Simulation summary

crystal	system	functional	remark	O-Zn separation at the saddle point (bond broken in the reaction) [Å]	lower limit of the imaginary vibrational frequency at the transition state [1/cm]
amorphous InGaZnO<sub>4</sub> with an OH coverage of 6.9 nm⁻²	etch step *In + *OH + HF(g) + H2O(g) → *In-F + H2O(g) + H2O(g) (HF turning OH into H2O, with H2O as the proton's relay, with its F going to In), 1.16 nm² slab cell	r²SCAN+rVV10	one patch of a glass that a learned potential made; the saddle covers only a later part of the step; the surface is metastable, as it has a lower form	3.55	64